Calculated properties

the gas-phase reaction Al(CH2SiMe3)Cl2 → AlCl2 + CH2SiMe3 was studied in a collision-limit estimate on CCSD(T)//PBE0-D3(BJ) (remark: not checked against measurements), where its log10 of an upper bound on the high-pressure rate constant in s⁻¹ (200 °C) equals -19.4, its log10 of an upper bound on the high-pressure rate constant in s⁻¹ (300 °C) equals -12.5 and its log10 of an upper bound on the high-pressure rate constant in s⁻¹ (400 °C) equals -7.7.
A C atom (in C6H5S; bonded to H and 2 C, and to O of the surface) of reacted PhSH (split into C6H5S (on O and Ru) and H (on Ru)) on (0001) face of ruthenium with 25% of its hcp hollows filled by oxygen in a 2×2 superstructure (coverage 0.99 per nm²) was studied in PBEsol ΔSCF on r2SCAN+rVV10 geometries (remark: its lab check passed, but had no case like this; other products may be lower), where its core-level C 1s binding energy (from the Fermi level, calibrated to one measured line) equals 285.68 eV.